Calculated properties

Calculations on SnGe11 (space group C222, No. 21) ((010) plane strained biaxially by -1%) with rVV10 yield a N(E) within ~0.4 eV of E_F of 0.051 states/eV per atom.
Calculations on MgV3O8 (space group C2/m) with PBEsol yield a N(E) within ~0.4 eV of E_F of 0.309 states/eV per atom, a DOS spin polarization near E_F of 88.82 % and a maximum atom-resolved spin moment of 0.847 μB.